Simulation summary

* Mg_Hf at the 180° domain wall on (010) in polar orthorhombic HfO₂ (space group Pca2_1), tetragonal motif maintained across the boundary, polar layers not offset, defect with charge -2 at (0, 0, 0) in the paraelectric parent cell, 53 Å² of boundary per defect, boundary motion via O ions shifting inside their own cation tetrahedra: LDA on r2SCAN+rVV10 geometries (remark: not checked against measurements; may be far too low, as this method favours a form midway through the step) energy barrier for moving the defect-free domain wall over the same wall area 0.191 eV